Calculated properties

According to GGA-PBEsol, B1 sodium hydride has a formation energy of -0.2 eV per atom. When NaH (Fm-3m) is measured, the formation enthalpy is -56.275 kJ/mol (298.15 K).
At the DFT-LDA level, Pb2Si2CGe3 (Cmm2) shows a formation energy of 0.4 eV per atom.
According to rev-vdW-DF2, WReSe2Te2 (P3m1) has a formation energy of -0.1 eV per atom.
At the r2SCAN meta-GGA level, MgZnTi2O6 (C2/c) shows a formation energy of -2.9 eV per atom.
According to r2SCAN meta-GGA, scandium orthotantalate (Cmc21) (remark: doubtful: it includes the strain energy of another functional's geometry) has a formation energy of -3.4 eV per atom.
According to DFT-LDA, HfSi2O6 (C222) (remark: doubtful: it includes the strain energy of another functional's geometry) has a formation energy of -3.2 eV per atom.
At the vdW-DF2 level, half-Heusler YNiBi shows a formation energy of -0.6 eV per atom.
At the GGA-PBE level, Ge2Ga2Te5 (Cm) shows a formation energy of -0.1 eV per atom.
At the r2SCAN meta-GGA level, HfZrN2 (P-3m1) shows a formation energy of -2.0 eV per atom.
According to DFT-LDA, GaAl3As3Sb (R3m) has a formation energy of -0.4 eV per atom.
At the MS2 level, Ga2InAlSb4 (P3m1) (remark: doubtful: it includes the strain energy of another functional's geometry) shows a formation energy of -0.1 eV per atom.
According to PET-OMAD-S+D3(BJ) (machine-learned potential), InGa4As5 (I-4m2) has a formation energy of -0.2 eV per atom.
According to r2SCAN meta-GGA, Na2MoSe4 (P-62m) (remark: doubtful: it includes the strain energy of another functional's geometry) has a formation energy of -0.7 eV per atom.
According to GGA-PBEsol, NiAuAg2In2 (P3m1) has a formation energy of -0.1 eV per atom.
At the PET-OMat-S (machine-learned potential) level, AuLi2AsS4 (P-42m) shows a formation energy of -0.5 eV per atom.
According to MACE-MPA-0 (machine-learned potential), Zr2CN (P3m1) has a formation energy of -1.4 eV per atom.
According to DFT-LDA, Ba2LaTaO6 (C2/m) (remark: doubtful: it includes the strain energy of another functional's geometry) has a formation energy of -3.5 eV per atom.
At the rSCAN level, NbRu2Ir (Fm-3m) shows a formation energy of 0.1 eV per atom.
At the PET-OMAD-S (machine-learned potential) level, CaInAs (P-62m) shows a formation energy of -0.6 eV per atom.
At the GGA-PBE level, PrFe6Ge6 (Cmcm) shows a formation energy of -0.2 eV per atom.
At the GGA-PBEsol level, GeSiCSn (P3m1) shows a formation energy of 0.4 eV per atom.
According to PET-MAD-S 1.6 (machine-learned potential), K4PCl (P-6m2) has a formation energy of -0.9 eV per atom.
According to GGA-PBEsol, HfZr2CN2 (Immm) (remark: doubtful: it includes the strain energy of another functional's geometry) has a formation energy of -1.7 eV per atom.
According to GGA-PBE, TmMn9Ag2 (P63/mmc) has a formation energy of 0.2 eV per atom.